Crystal  Space group  Theory  net magnetic moment μ [μB per atom]
SrHgF6  R-3m, #166  r2SCAN meta-GGA  0.00
RhCu6Au2  P6/mmm, #191  r2SCAN meta-GGA  0.00
ZnCoAl4O8  F-43m, #216  r2SCAN+U  0.00
VRu3Ir  P21/m, #11  r2SCAN meta-GGA  0.09
AgAlCr4Se8  F-43m, #216  r2SCAN meta-GGA  0.86
Rb2VCl5  Fmm2  r2SCAN+U+rVV10  0.00
Zr3Co2Ru  Cmmm, #65  r2SCAN meta-GGA  0.35
Ca2MgGaN  P4/mmm, #123  r2SCAN meta-GGA  0.00
Gd(OH)2Br  P21/m, #11  r2SCAN+rVV10  0.00
calcium manganese oxide  Cmcm, #63  r2SCAN+U  0.00
quadruple perovskite BiMn7O12  C2/m, #12  r2SCAN+U  1.40
VAuGa  P4/nmm, #129  r2SCAN meta-GGA  0.00
ZrNi4  C2/m, #12  r2SCAN meta-GGA  0.13
CrFe5Ir6  Immm, #71  r2SCAN meta-GGA  0.00
HfCo6Ga5  Cmmm  r2SCAN meta-GGA  0.00
MgIrO4  Pnc2  r2SCAN meta-GGA  0.00
Na3HgF7  Cm  r2SCAN meta-GGA  0.18
Na3In3RuO8  R-3m, #166  r2SCAN meta-GGA  0.00
divanadium trisulfide  P-1, #2  r2SCAN meta-GGA  0.00
Li4FeWTe2O12  P1, #1  r2SCAN+U  0.00
Y4Ir3Pd  P4/mmm, #123  r2SCAN meta-GGA  0.05
Rb2MnI5  I4mm, #107  r2SCAN+U+rVV10  0.50
Ta2VPd9  P4/mmm  r2SCAN meta-GGA  0.00
Cs2CuF8  C2/m, #12  r2SCAN meta-GGA  0.09